At the DFT-PBE level, S replacing F in Ca3PbF8 in Pm-3m (1 in 16) shows an energy of substitution of 6.16 eV.
At the MACE-MPA-0 (machine-learned potential) level, Si replacing Bi (site 2 of 2) in GeBi2Te4 in R3m (1 in 8) (remark: doubtful: it includes the strain energy of another functional's geometry) shows an energy of substitution of 1.03 eV.
According to AM05, Sb replacing Si in Ge7Si in Pmn21 (1 in 4) (remark: doubtful: it includes the strain energy of another functional's geometry) has an energy of substitution of 0.54 eV.
According to DFT-PBE, As substituting for Si (site 2 of 5) in GeSi5 in C2/m (1 in 30) (remark: doubtful: it includes the strain energy of another functional's geometry) has an energy of substitution of 0.32 eV.
At the DFT (LDA) level, Cu replacing Ni (16-fold site) in ZrNi5 in F-43m (1 in 20) shows an energy of substitution of -0.27 eV.
At the DFT-PBEsol level, I replacing Se (site 1 of 2) in Cd3SeTe2 in P3m1 (1 in 6) shows an energy of substitution of 0.60 eV.
At the rVV10 level, Se substituting for S (site 3 of 3) in Mo4S3Te5 in Cm (1 in 6) shows an energy of substitution of 0.51 eV.
According to PET-OMat-S (machine-learned potential), Cd replacing In in InGaS3 in R32 (1 in 6) has an energy of substitution of 0.84 eV.
At the DFT-PBE level, C replacing N in Ga4PN3 in P-43m (1 in 12) (remark: doubtful: it includes the strain energy of another functional's geometry) shows an energy of substitution of 2.47 eV.
According to SevenNet-l3i5 (machine-learned potential), O replacing N (next to 3 Al and 3 Sc) in YScAlN3 in P3m1 (1 in 12) has an energy of substitution of -2.61 eV.
According to DFT-PBE, O replacing N in Hf3CN2 in P-3m1 (1 in 8) (remark: doubtful: it includes the strain energy of another functional's geometry) has an energy of substitution of -0.84 eV.
According to DFT-PBEsol, La replacing K (19-fold site) in K2Ag8Te3Se3 in Pmm2 (1 in 4) has an energy of substitution of -1.94 eV.
According to PET-MAD-S 1.6 (machine-learned potential), In replacing Mg in wurtzite MgO in P63mc (1 in 18) has an energy of substitution of 3.86 eV.
At the rev-vdW-DF2 level, P replacing S (next to 3 W) in TaWS2Se2 in P3m1 (1 in 8) shows an energy of substitution of 1.74 eV.
According to DFT-PBE, Ni replacing Si in tetragonal WSi2 (1 in 18) has an energy of substitution of 1.23 eV.
According to DFT-PBE, C substituting for N (next to 3 Si) in Zr3Si3N8 in R3 (1 in 16) (remark: doubtful: it includes the strain energy of another functional's geometry) has an energy of substitution of 2.46 eV.
At the DFT (LDA) level, Ag replacing Cd in CdZnSSe in Pmm2 (1 in 8) (remark: doubtful: it includes the strain energy of another functional's geometry) shows an energy of substitution of 1.68 eV.
At the MACE-MPA-0 (machine-learned potential) level, Ti substituting for Sb (site 1 of 3) in a sheet of BiSb3Se6 (1 in 6) shows an energy of substitution of -1.91 eV.
According to DFT-PBEsol, Se replacing Sb (next to 2 Al and 2 Ga) in GaAl2Sb3 in Imm2 (1 in 15) has an energy of substitution of -0.02 eV.
According to PBE+D3(BJ), Li replacing Zn (site 1 of 2) in Cd2Zn2S3Se in P3m1 (1 in 8) (remark: doubtful: it includes the strain energy of another functional's geometry) has an energy of substitution of -0.13 eV.
According to LAK, As substituting for C (site 4 of 4) in GeSi3C4 in P3m1 (1 in 16) (remark: doubtful: it includes the strain energy of another functional's geometry) has an energy of substitution of 4.25 eV.
According to DFT (LDA), Zn replacing Ga in Al3GaO6 in Cm (1 in 4) (remark: doubtful: it includes the strain energy of another functional's geometry) has an energy of substitution of 2.98 eV.
According to DFT-r2SCAN, Zn substituting for Mn in MnS in I-4m2 (1 in 16) has an energy of substitution of 0.43 eV.
According to SevenNet-0+D3(BJ) (machine-learned potential), Cd substituting for Ga (next to 1 Ga and 3 Se) in Ga2TeSe in R3m (1 in 14) has an energy of substitution of 0.32 eV.